{"formula": "CuAgIn12Bi2", "sg": "I4/mmm", "xc": "r2SCAN meta-GGA", "remark": "doubtful: the cell and its end members may not have kept one structure", "mixing energy relative to AgIn6Bi and CuIn6Bi in the P4/mmm structure [meV/atom]": -2.566}